formula, space group, case, theory, result
antiperovskite Sr₃SnO, No. 221, -, HSE06 hybrid DFT, calculated VBM–CBM gap 0.22 eV
triclinic C₆H₄FNO₂, No. 1, pressurized to 2 GPa, DFT-LDA, effective mass of electrons 1.84 m_e